First-principles data

Calculations on the reaction CH3C(C)(CH3)NH2* → CH3C(C)CH3* + NH2* on Mo(110) with harmonic transition-state theory on rev-vdW-DF2 (remark: this method missed its lab check on barriers) yield a log10(kf/s⁻¹) at 200 °C of 7.4, a log10(kf/s⁻¹) at 300 °C of 8.4, a log10(kf/s⁻¹) at 400 °C of 9.2 and a log10 of the site-normalized backward rate constant in s⁻¹ at unit coverages, 300 °C of 1.1.
With r2SCAN+rVV10//rev-vdW-DF2, we obtain for SiH3SiH2SiH2* → SiH3SiH2* + SiH2* on Si-terminated tetragonal WSi2(112) (remark: the same calculation in rev-vdW-DF2 missed its lab check) an intrinsic activation energy of the surface step, from the adsorbed reactant of 0.68 eV.
Calculations on a ferroelectric Pca2_1 Hf0.5Zr0.5O2(111) film sandwiched between Ru(0001) electrodes under short-circuit conditions (6 cation planes thick, ordered alloy, hcp Ru strained to fit the film, abrupt single-domain model, polarization counted from cubic fluorite, with 1/4 O removed for each outermost cation at its top interface, polarized away from the top interface) with r2SCAN+rVV10 (remark: not checked against measurements) yield an out-of-plane polarization Pz of the film's central structure, evaluated at zero field with cubic fluorite as the reference of 35.4 μC cm⁻², an electric displacement field (D) at the film midplane of 36.6 μC cm⁻², a mid-film ε⊥ (vs. bulk clamped to the film's in-plane lattice) of -0.1 % and a mean cation–anion relative polar displacement along the plane normal in the bulk of 0.17 Å.
Calculations on gaseous CuI (name: copper monoiodide) with ωB97M-V without VV10//ωB97X-D3(BJ) (remark: not checked against measurements) yield an average static electronic dipole polarizability of 9.05 Å³.
With r2SCAN+rVV10, we obtain for a gain peak (mostly the O-H stretch of OH bonded to Si) in the infrared difference spectrum (after less before, reacting groups only, field normal to the surface, 20 cm-1 line width) of the step O-SiH2I* + H2O → O-SiH2(OH)* + HI (earlier: SiH2I2 binds at O-H and loses I as HI) on alpha-cristobalite SiO2 (101) surface carrying 4.9 × 10¹⁴ single silanols/cm² (A_cell = 1.6 nm²) (remark: such values missed their lab check in r2SCAN+rVV10; the product may have lower forms) a harmonic frequency of 3768 1/cm.
Calculations on gaseous Al(NCO)2⁺ (singlet, cation of: bis(isocyanato)aluminium) with ωB97X-D3(BJ) yield a ZPE correction of 0.775 eV, a lowest normal-mode frequency (harmonic) of 38 1/cm and a highest harmonic frequency ω_max of 2440 1/cm.
With r2SCAN-D4/SMD//B3LYP-D4, we obtain for OH⁻-mediated Si–Sn bond scission in the SiGeSn model cluster SiH2(OH)-SnH3 in water (3 extra explicit H2O, [etchant] = 1 M, associative pathway) (remark: this method missed its lab check) a Gibbs free energy barrier at 25 °C (largest rise from the reactants or any preceding minimum) of 55.5 kJ mol⁻¹ and a log10 of the pseudo-first-order Eyring rate constant per bond in s⁻¹ at 25 °C and 1 mol/L etchant of 3.1.
Calculations on gaseous TaCl2(OMe) (name: dichloro(methoxo)tantalum) with binary-encounter-Bethe (BEB) theory on Hartree-Fock orbitals with an ωB97M-V threshold (remark: not checked against measurements; Hartree-Fock's electronic state may differ from DFT's; spin-contaminated) yield a total electron impact ionisation cross-section at 8 eV of 0.262 Å², a total electron impact ionisation cross-section at 10 eV of 0.847 Å², a total electron impact ionisation cross-section at 12 eV of 1.34 Å², a total electron impact ionisation cross-section at 15 eV of 2.86 Å², a total electron impact ionisation cross-section at 20 eV of 6.23 Å² and a total electron impact ionisation cross-section at 30 eV of 10.8 Å².